First-principles data

Calculations on diffusion of the interstitial F along the Σ5 (210)[001] symmetric tilt grain boundary in L12 Al3Sc with RPBE (remark: not checked against measurements; some host atoms leave their sites in the lowest form) yield an activation energy for migration along [001] of 0.45 eV, an activation energy for migration along [1-20] of 0.71 eV, a lowest activation energy for migration along the boundary minus that in the bulk of -0.05 eV and a migration barrier in the easiest direction minus the bulk's, plus the segregation energy of -1.10 eV.

Calculations on Bi diffusion by exchange with a vacancy in NiAl [Pm-3m, #221] (substitutional on the Al site, paired with V_Al) with PBEsol on r2SCAN geometries (remark: not checked against measurements; an upper bound; activation energies built on it missed their lab check) yield a barrier to long-range 3D migration of 2.46 eV and a highest transition-state energy among the impurity hops, referenced to the ground-state impurity–vacancy complex of 1.23 eV.

With DFT-HSE06, we obtain for the F–vacancy pair moving on the O sublattice in monoclinic ZrO2 (path: the lowest for long-range travel within one plane, charge +1) (remark: not checked against measurements) a migration barrier of 2.65 eV.

Calculations on diffusion of the pair of substitutional Mn and a vacancy on Ti sites along the (131) twin boundary in C54 TiSi2 (axes labelled shortest to longest as a, b, c) with DFT-PBEsol (remark: not checked against measurements; a lower path may exist) yield an activation energy for migration along [10-1] of 4.00 eV, an in-plane diffusion barrier normal to [10-1] of 4.56 eV, a lowest activation energy for migration along the boundary minus that in the bulk of -0.11 eV and a migration barrier in the easiest direction minus the bulk's, plus the segregation energy of -1.34 eV.

With optB86b-vdW on r2SCAN geometries, we obtain for Ag diffusion by exchange with a vacancy in Ni2Al3 [P-3m1, #164] (substitutional on the Al site, paired with V_Al) (remark: not checked against measurements; an upper bound; activation energies built on it missed their lab check) a migration barrier within the (001) plane of 0.86 eV, an upper bound on the migration barrier for three-dimensional diffusion of 1.59 eV and a highest transition-state energy among the impurity hops, referenced to the ground-state impurity–vacancy complex of 0.84 eV.

Calculations on diffusion of the pair of substitutional P and a vacancy on Si sites in bulk fluorite CoSi2 with DFT-r2SCAN (remark: not checked against measurements) yield a migration energy of 2.00 eV.

Calculations on Fe_i migration in TaB2 [P6/mmm, #191] with DFT-r2SCAN (remark: not checked against measurements; the ideal crystal is unstable in this method) yield a migration barrier within the (001) plane of 2.98 eV, an upper bound on the migration barrier for three-dimensional diffusion of 3.30 eV, a formation energy of the highest transition state for Fe migration, referenced to bulk Fe of 7.82 eV, a relative energy of the true interstitial configuration, referenced to the most stable configuration with the atom on a host site of 2.67 eV and a migration barrier for purely interstitial diffusion, without occupying a host lattice site of 0.31 eV.

Calculations on diffusion of the pair of substitutional Ta and a vacancy on Si sites in bulk C11b WSi2 with RPBE (remark: not checked against measurements) yield a migration energy of 1.32 eV.

With RPBE, we obtain for diffusion of the Mo self-interstitial along the coincidence interface of tetragonal MoSi2(110) with N-terminated TiN(111) (lattices matched 4:9 by surface cells, in-plane rotation 0.1°, TiN lattice strained to fit by 0.9% and 0.6%) (remark: the same calculation in r2SCAN missed its lab check; an idealized interface) an activation energy for migration along [-111] of 2.86 eV, an in-plane diffusion barrier normal to [-111] of 2.86 eV, a lowest activation energy for migration along the boundary minus that in the bulk of 1.60 eV and a migration barrier in the easiest direction minus the bulk's, plus the segregation energy of -5.74 eV.

With optB86b-vdW on r2SCAN geometries, we obtain for Mo diffusion by exchange with a vacancy in RhAl [Pm-3m, #221] (substitutional on the Rh site, paired with V_Rh) (remark: not checked against measurements; activation energies built on it missed their lab check) a barrier to long-range 3D migration of 3.34 eV and a highest transition-state energy among the impurity hops, referenced to the ground-state impurity–vacancy complex of 3.34 eV.

Calculations on diffusion of the O self-interstitial along the Σ5 (310)[001] symmetric tilt grain boundary in rock-salt MgO (charge state of the defect: -2) with DFT-PBEsol (remark: the same calculation in r2SCAN missed its lab check; no finite-size charge correction) yield an activation energy for migration along [001] of 0.35 eV, an activation energy for migration along [1-30] of 2.52 eV and a lowest activation energy for migration along the boundary minus that in the bulk of 0.03 eV.

With DFT-r2SCAN, we obtain for diffusion of the N vacancy along the Σ5 (210)[001] symmetric tilt grain boundary in rock-salt TiN (remark: not checked against measurements) an activation energy for migration along [001] of 2.48 eV, an activation energy for migration along [1-20] of 2.60 eV, a lowest activation energy for migration along the boundary minus that in the bulk of -1.30 eV and a migration barrier in the easiest direction minus the bulk's, plus the segregation energy of -1.31 eV.

With RPBE on r2SCAN geometries, we obtain for Zn_i migration in Ta2N [P-31m, #162] (remark: not checked against measurements) a migration barrier within the (001) plane of 1.36 eV, a barrier to long-range 3D migration of 2.66 eV, a formation energy of the highest transition state for Zn migration, referenced to bulk Zn of 6.91 eV, a relative energy of the true interstitial configuration, referenced to the most stable configuration with the atom on a host site of 0.01 eV and a migration barrier for purely interstitial diffusion, without occupying a host lattice site of 1.35 eV.

Calculations on vanadium diffusion by exchange with a vacancy in AuAl2 [Fm-3m, #225] (substitutional on the Al site, paired with V_Al) with PBEsol on r2SCAN geometries (remark: not checked against measurements; activation energies built on it missed their lab check) yield a barrier to long-range 3D migration of 1.28 eV and a highest transition-state energy among the impurity hops, referenced to the ground-state impurity–vacancy complex of 1.28 eV.

With RPBE on r2SCAN geometries, we obtain for Hf migration by the vacancy mechanism in MoN [Pnma] (on Mo's site, paired with a vacancy of Mo, axes b < c < a) (remark: not checked against measurements; the perfect host can distort, which makes this less sure; a structure wasn't relaxed in its final electronic state; activation energies built on it missed their lab check) an Em along [010] of 2.94 eV, an upper limit of the migration energy within the (100) plane of 3.13 eV, an upper bound on the migration barrier for three-dimensional diffusion of 3.16 eV and a highest transition-state energy among the impurity hops, referenced to the ground-state impurity–vacancy complex of 2.84 eV.

Calculations on Sc diffusion by exchange with a vacancy in IrAl [Pm-3m, #221] (substitutional on the Al site, paired with V_Al) with DFT-r2SCAN (remark: not checked against measurements; the ideal crystal is unstable in this method; activation energies built on it missed their lab check) yield a barrier to long-range 3D migration of 3.24 eV and a highest transition-state energy among the impurity hops, referenced to the ground-state impurity–vacancy complex of 3.24 eV.

Calculations on diffusion of the pair of substitutional Si and a vacancy on Ta sites along the (10-12) twin boundary in WC-type TaN with DFT-r2SCAN (remark: not checked against measurements) yield an activation energy for migration along [1-210] of 3.49 eV and an activation energy for migration along [10-1-1] of 4.13 eV.

Calculations on Mn_i migration in θ-Al2O3 [C2/m, #12] (path: the lowest for long-range travel along one line, charge +2) with DFT-r2SCAN (remark: not checked against measurements) yield a migration barrier of 0.88 eV and a ΔVm (> 0 if the migration barrier rises under compression) of 1.0 Å3.

With optB86b-vdW on r2SCAN geometries, we obtain for Be_i migration in HfN [Fm-3m, #225] (remark: not checked against measurements) a barrier to long-range 3D migration of 1.43 eV, a formation energy of the highest transition state for Be migration, referenced to bulk Be of 6.51 eV, a relative energy of the true interstitial configuration, referenced to the most stable configuration with the atom on a host site of 0.07 eV and a migration barrier for purely interstitial diffusion, without occupying a host lattice site of 1.35 eV.

Calculations on Be diffusion by exchange with a vacancy in TiTaN2 [I4_1/amd, #141] (atomically ordered alloy, impurity substituting for nitrogen and paired with a vacant nitrogen site) with optB86b-vdW on r2SCAN geometries (remark: not checked against measurements; activation energies built on it missed their lab check) yield an Em along [010] of 2.54 eV, an upper bound on the migration barrier for three-dimensional diffusion of 2.97 eV and a highest transition-state energy among the impurity hops, referenced to the ground-state impurity–vacancy complex of 1.94 eV.

Calculations on Fe_i migration in Zr [P6_3/mmc, #194] with optB86b-vdW on r2SCAN geometries (remark: not checked against measurements; activation energies built on it missed their lab check) yield an Em along [001] of 0.37 eV and a barrier to long-range 3D migration of 0.37 eV.

Calculations on Ir diffusion by exchange with a vacancy in TiC [Fm-3m, #225] (substitutional on the C site, paired with V_C) with RPBE on r2SCAN geometries (remark: not checked against measurements; activation energies built on it missed their lab check) yield a barrier to long-range 3D migration of 2.32 eV and a highest transition-state energy among the impurity hops, referenced to the ground-state impurity–vacancy complex of 2.32 eV.

Calculations on diffusion of the pair of substitutional Ag and a vacancy on Ru sites along the Σ5 (310)[001] symmetric tilt grain boundary in CsCl-type RuAl with DFT-r2SCAN (remark: not checked against measurements) yield an activation energy for migration along [001] of 2.45 eV.

With optB86b-vdW on r2SCAN geometries, we obtain for In migration by the vacancy mechanism in Ta2C [P-3m1] (on Ta's site, paired with a vacancy of Ta) (remark: not checked against measurements; activation energies built on it missed their lab check) a migration barrier within the (001) plane of 3.89 eV, an upper bound on the migration barrier for three-dimensional diffusion of 6.18 eV and a highest transition-state energy among the impurity hops, referenced to the ground-state impurity–vacancy complex of 1.90 eV.